ZnNiY2 [Fm-3m] / DFT-LDA (remark: doubtful: it includes the strain energy of another functional's geometry) / formation energy: -0.3 eV/atom
HfSn2F8, neutral F vacancy (V_F) (site 3 of 3) in a sheet, simulation box of 33 atoms / DFT (PBEsol) (remark: doubtful) / electron affinity: 3.4 eV
MnP-type PdGe [Pnma], (110) surface, 4.5 Å film / SOGGA (remark: doubtful: the average over energy may be far from the value at the Fermi level itself, and can even change the other way) / density of states within about 0.2 eV of the Fermi level: 0.447 states/eV per atom
BAl4PSb2As2 [Pm] / MVS / hole mass (harmonic mean over directions): 0.239 m_e